DFT results

At the r2SCAN on r2SCAN+rVV10 geometries level, reacted Si2Cl6 (split into ClSi (on Ru), 3 × Cl (on Ru) and Cl2Si (on Ru)) on clean Ru(0001) (areal coverage of 0.99 per square nanometer) (remark: other products may be lower) shows a work function (WF) of the surface with the adsorbed species of 4.98 eV.